Simulation summary

## Hf1 Nb1 O6 W1 (P312, trigonal)
r²SCAN results
remark: doubtful: the cells may be in different spin or electronic states, so their differences needn't come from the stated change; without LO-TO splitting
highest Γ-point phonon frequency: 609 cm-1